DFT results

RbKPaCl6 in P-31c was studied in r2SCAN+rVV10, where its number of electrons in occupied 4p states per Rb atom equals 6.0, its occupied Rb 4p band center relative to the valence band maximum equals -11.26 eV, its number of electrons in occupied 3p states per K atom equals 6.0, its occupied K 3p band center relative to the valence band maximum equals -13.98 eV, its number of electrons in occupied 6d states per Pa atom equals 2.1 and its number of electrons in occupied 5f states per Pa atom equals 1.8.
Within r2SCAN+U, YbFe2O4 in C2/m is found to have a number of electrons in occupied 5d states per Yb atom of 1.1, a barycentre of the filled part of the Yb 5d band referenced to the Fermi energy of -4.83 eV, a number of electrons in occupied 4f states per Yb atom of 13.3, a barycentre of the filled part of the Yb 4f band referenced to the Fermi energy of -1.73 eV, a number of electrons in occupied 3d states per Fe atom of 5.9 and a barycentre of the filled part of the Fe 3d band referenced to the Fermi energy of -6.28 eV.
Within r2SCAN+U, Sr4Sn3VO12 in Fmmm, orthorhombic is found to have a number of electrons in occupied 2p states per O atom of 5.2 and an occupied O 2p band center relative to the valence band maximum of -3.42 eV.
Ca3Cu2Ge4 in C2/m was studied in r2SCAN, where its number of electrons in occupied 3d states per Cu atom equals 9.8, its barycentre of the filled part of the Cu 3d band referenced to the Fermi energy equals -3.29 eV, its number of electrons in occupied 4s states per Ge atom equals 1.5, its barycentre of the filled part of the Ge 4s band referenced to the Fermi energy equals -8.65 eV, its number of electrons in occupied 4p states per Ge atom equals 3.5 and its barycentre of the filled part of the Ge 4p band referenced to the Fermi energy equals -2.57 eV.
Within r2SCAN+rVV10, Y4AlTeSe2 in P2/m is found to have a number of electrons in occupied 4d states per Y atom of 2.1, a barycentre of the filled part of the Y 4d band referenced to the Fermi energy of -2.99 eV, a number of electrons in occupied 3p states per Al atom of 2.5, a barycentre of the filled part of the Al 3p band referenced to the Fermi energy of -1.28 eV, a number of electrons in occupied 5s states per Te atom of 1.6 and a barycentre of the filled part of the Te 5s band referenced to the Fermi energy of -12.67 eV.
Ti5AgGa3 in P63/mcm, hexagonal was studied in r2SCAN, where its number of electrons in occupied 3d states per Ti atom equals 2.9, its barycentre of the filled part of the Ti 3d band referenced to the Fermi energy equals -1.32 eV, its number of electrons in occupied 4d states per Ag atom equals 9.7, its barycentre of the filled part of the Ag 4d band referenced to the Fermi energy equals -5.12 eV, its number of electrons in occupied 4s states per Ga atom equals 1.2 and its barycentre of the filled part of the Ga 4s band referenced to the Fermi energy equals -6.72 eV.
Within r2SCAN, Pd5AgP2 in Immm, orthorhombic is found to have a number of electrons in occupied 4d states per Pd atom of 9.1, a barycentre of the filled part of the Pd 4d band referenced to the Fermi energy of -3.47 eV, a number of electrons in occupied 4d states per Ag atom of 9.9, a barycentre of the filled part of the Ag 4d band referenced to the Fermi energy of -4.20 eV, a number of electrons in occupied 3p states per P atom of 3.5 and a barycentre of the filled part of the P 3p band referenced to the Fermi energy of -5.33 eV.
NbAs (niobium arsenide) in I41md, tetragonal was studied in r2SCAN, where its number of electrons in occupied 4d states per Nb atom equals 4.3, its barycentre of the filled part of the Nb 4d band referenced to the Fermi energy equals -2.65 eV, its number of electrons in occupied 4s states per As atom equals 1.5, its barycentre of the filled part of the As 4s band referenced to the Fermi energy equals -11.70 eV, its number of electrons in occupied 4p states per As atom equals 3.5 and its barycentre of the filled part of the As 4p band referenced to the Fermi energy equals -3.86 eV.
Within r2SCAN+rVV10, Ba3CeMnS6 in R-3c, rhombohedral is found to have a number of electrons in occupied 5p states per Ba atom of 6.0, an occupied Ba 5p band center relative to the valence band maximum of -12.87 eV, a number of electrons in occupied 5d states per Ce atom of 2.2, a number of electrons in occupied 4f states per Ce atom of 1.0, an occupied Ce 4f band center relative to the valence band maximum of -1.55 eV and a number of electrons in occupied 3d states per Mn atom of 5.3.
(C6H8N2)(C6I2F4) in P-1, triclinic was studied in r2SCAN+rVV10, where its number of electrons in occupied 5p states per I atom equals 4.8, its occupied I 5p band center relative to the valence band maximum equals -1.51 eV, its number of electrons in occupied 2p states per F atom equals 5.2 and its occupied F 2p band center relative to the valence band maximum equals -6.12 eV.
Within r2SCAN, SrPtGe2Si in I4mm, tetragonal is found to have a number of electrons in occupied 5d states per Pt atom of 9.0, a barycentre of the filled part of the Pt 5d band referenced to the Fermi energy of -4.15 eV, a number of electrons in occupied 4s states per Ge atom of 1.6, a barycentre of the filled part of the Ge 4s band referenced to the Fermi energy of -8.46 eV, a number of electrons in occupied 4p states per Ge atom of 2.8 and a barycentre of the filled part of the Ge 4p band referenced to the Fermi energy of -3.65 eV.
Within r2SCAN+rVV10, BaSrZnAl in R3m, rhombohedral is found to have a number of electrons in occupied 5p states per Ba atom of 6.0, a barycentre of the filled part of the Ba 5p band referenced to the Fermi energy of -14.31 eV, a number of electrons in occupied 3d states per Zn atom of 10, a barycentre of the filled part of the Zn 3d band referenced to the Fermi energy of -7.29 eV, a number of electrons in occupied 3p states per Al atom of 3.5 and a barycentre of the filled part of the Al 3p band referenced to the Fermi energy of -1.50 eV.
NH4AmHP3O10 in P-1, triclinic was studied in r2SCAN+rVV10, where its number of electrons in occupied 5f states per Am atom equals 6.2, its occupied Am 5f band center relative to the valence band maximum equals -0.41 eV, its number of electrons in occupied 3p states per P atom equals 1.0, its occupied P 3p band center relative to the valence band maximum equals -6.99 eV, its number of electrons in occupied 2p states per O atom equals 4.9 and its occupied O 2p band center relative to the valence band maximum equals -4.67 eV.
Within r2SCAN+rVV10, CuC3N7H4 in P-1, triclinic is found to have a number of electrons in occupied 1s states per H atom of 0.6 and an occupied H 1s band center relative to the valence band maximum of -5.71 eV.
K3SrAc2O6 in C2/m, monoclinic was studied in r2SCAN, where its number of electrons in occupied 3p states per K atom equals 5.9, its barycentre of the filled part of the K 3p band referenced to the Fermi energy equals -12.58 eV, its number of electrons in occupied 6d states per Ac atom equals 1.2, its barycentre of the filled part of the Ac 6d band referenced to the Fermi energy equals -1.56 eV, its number of electrons in occupied 5f states per Ac atom equals 0.5 and its barycentre of the filled part of the Ac 5f band referenced to the Fermi energy equals -1.02 eV.
La2Rh2Zn in Immm, orthorhombic was studied in r2SCAN, where its number of electrons in occupied 5d states per La atom equals 2.2, its barycentre of the filled part of the La 5d band referenced to the Fermi energy equals -2.33 eV, its number of electrons in occupied 4f states per La atom equals 0.2, its barycentre of the filled part of the La 4f band referenced to the Fermi energy equals -1.93 eV, its number of electrons in occupied 4d states per Rh atom equals 8.4 and its barycentre of the filled part of the Rh 4d band referenced to the Fermi energy equals -2.36 eV.
La2PtAl3 in R-3m, rhombohedral was studied in r2SCAN, where its number of electrons in occupied 5d states per La atom equals 2.4, its barycentre of the filled part of the La 5d band referenced to the Fermi energy equals -2.33 eV, its number of electrons in occupied 4f states per La atom equals 0.2, its barycentre of the filled part of the La 4f band referenced to the Fermi energy equals -1.60 eV, its number of electrons in occupied 5d states per Pt atom equals 8.9 and its barycentre of the filled part of the Pt 5d band referenced to the Fermi energy equals -3.48 eV.
SiO2 (silica) in C2/m, monoclinic was studied in r2SCAN, where its number of electrons in occupied 3p states per Si atom equals 0.9, its occupied Si 3p band center relative to the valence band maximum equals -4.58 eV, its number of electrons in occupied 2p states per O atom equals 5.2 and its occupied O 2p band center relative to the valence band maximum equals -2.69 eV.
GaTiSe3 in P21/m was studied in r2SCAN+rVV10, where its number of electrons in occupied 4s states per Ga atom equals 1.1, its barycentre of the filled part of the Ga 4s band referenced to the Fermi energy equals -7.99 eV, its number of electrons in occupied 4p states per Ga atom equals 1.7, its number of electrons in occupied 3d states per Ti atom equals 2.7, its barycentre of the filled part of the Ti 3d band referenced to the Fermi energy equals -2.37 eV and its number of electrons in occupied 4p states per Se atom equals 4.5.
Cs2ZnBiH in P21/m, monoclinic was studied in r2SCAN+rVV10, where its number of electrons in occupied 6p states per Bi atom equals 4.6, its occupied Bi 6p band center relative to the valence band maximum equals -0.86 eV, its number of electrons in occupied 1s states per H atom equals 1.6 and its occupied H 1s band center relative to the valence band maximum equals -3.67 eV.
Y2SnN in R-3m, rhombohedral was studied in r2SCAN, where its number of electrons in occupied 2p states per N atom equals 4.1 and its barycentre of the filled part of the N 2p band referenced to the Fermi energy equals -3.82 eV.
Rb2GaSb2 in Pnma, orthorhombic was studied in r2SCAN+rVV10, where its number of electrons in occupied 4p states per Rb atom equals 6.0, its occupied Rb 4p band center relative to the valence band maximum equals -11.88 eV, its number of electrons in occupied 4s states per Ga atom equals 1.2, its occupied Ga 4s band center relative to the valence band maximum equals -6.40 eV, its number of electrons in occupied 4p states per Ga atom equals 2.1 and its number of electrons in occupied 5s states per Sb atom equals 1.6.
Within r2SCAN+rVV10, BaLaAgSe3 in Pnma, orthorhombic is found to have a number of electrons in occupied 4d states per Ag atom of 9.8, an occupied Ag 4d band center relative to the valence band maximum of -3.89 eV, a number of electrons in occupied 5p states per Ba atom of 6.0, an occupied Ba 5p band center relative to the valence band maximum of -12.81 eV, a number of electrons in occupied 5d states per La atom of 1.8 and a number of electrons in occupied 4f states per La atom of 0.2.
Pd6Ge2As in P-62m, hexagonal was studied in r2SCAN, where its number of electrons in occupied 4s states per As atom equals 1.6, its barycentre of the filled part of the As 4s band referenced to the Fermi energy equals -12.62 eV, its number of electrons in occupied 4p states per As atom equals 3.5 and its barycentre of the filled part of the As 4p band referenced to the Fermi energy equals -5.39 eV.